Simulation summary

crystal & symmetry & case & theory & remark & energy of substitution [eV] \\
\hline
GeHfO4 & F-43m, No. 216 & Ga-on-Hf substitution, 1/4 substitution & DFT (PBEsol) & doubtful & 7.24 \\
AgCuNiAl & F-43m & Ge substituting for Al, 1 in 8 & PET-OMAD-S (machine-learned potential) & - & 0.74 \\
V5S4 & I4/m, No. 87 & N-on-S substitution, 1/12 substitution & r2SCAN meta-GGA & - & 1.10 \\
Sn2HfGeN4 & Cm, No. 8 & vanadium-on-Ge substitution, 1/4 substitution & MACE-MPA-0 (machine-learned potential) & - & -2.07 \\